Calculated properties

thortveitite-type Cd2As2O7 | r2SCANh, of the electrons alone, at long wavelengths | refractive index anisotropy (Δn) 0.041 | index of refraction (n) 1.803
CaCu2O4 [I41/a], temperature: 300, mass of: Ca, mass: 112.4 | Boltzmann equation in the hybrid HSE06, with Ca's mass set to 112.4 | average lattice thermal conductivity at 300 K from the Boltzmann transport equation (HSE06, mass of one element changed) 10.95 W/(m K) | phonon thermal conductivity κph in the best heat-conducting direction at 300 K from HSE06 Boltzmann transport, with the mass of one atomic species altered 13.13 W/(m K) | HSE06 Boltzmann-transport lattice thermal conductivity κl along the poorest-conducting direction at 300 K after mass substitution on one element 9.86 W/(m K) | κL,max/κL,min at 300 K (HSE06 phonon BTE, mass of one element altered) 1.33 | directionally averaged lattice thermal conductivity of the isotopically pure crystal at 300 K from the Boltzmann transport equation using HSE06, with an altered atomic mass for one element 11.15 W/(m K) | phonon ⟨Γ/ω⟩ at 300 K (HSE06, BTE, modified mass for one element) 1.15 %
ZnMoTeO6 [P2_12_12] | HSE06 | theoretical Eg^dir 4.33 eV
CuMg2InS4 [Pmn2_1] | r2SCAN+rVV10, from the elastic constants | longitudinal elastic wave velocity of the polycrystalline aggregate 5.35 km s⁻¹ | vt (polycrystal) 2.56 km s⁻¹ | Debye temperature θD calculated from elastic constants 306 K
Er2Sn2O7 pyrochlore | r2SCAN | shear modulus 105 GPa | E-modulus 266 GPa
YAP (YAlO3) | r2SCAN | largest principal value of the r2SCAN BTE lattice thermal conductivity tensor at 300 K 12.37 W/(m K)
CrPd2Cu [P4/mmm], (001) facet | r2SCAN | surface formation energy 1.8 J/m2
GdV6Sn6 [P6/mmm], (10-10) surface | r2SCAN | surface formation energy 1.4 J/m2
Cu2GaBS4 [I-4], (102) surface | r2SCAN+rVV10 | surface formation energy 0.7 J/m2
Mo3Al2Si4 [C222] | r2SCAN | density 6.03 g/cc | formation energy with respect to competing phases 5 meV/atom | atomization energy per atom 5.18 eV atom⁻¹ | density of states at the Fermi level 0.46 per eV per atom
Bi4Te5S [R-3m], (0001) surface | r2SCAN+rVV10 | surface formation energy 0.1 J/m2
La4MnOS6 [P6_3mc] | r2SCAN | B0 73 GPa
Sr3Sn2O7 [Cmcm] | r2SCAN | theoretical Eg 3.1 eV
B20 CoSi [P2_13], (110) facet, NM calculation | r2SCAN+rVV10 | surface formation energy 2.5 J/m2
K3AuO [Pm-3m] | HSE06 | theoretical Eg^dir 1.53 eV
YAlCO [R-3m] | rev-vdW-DF2 | magnetic moment per atom 0.0 μ_B/atom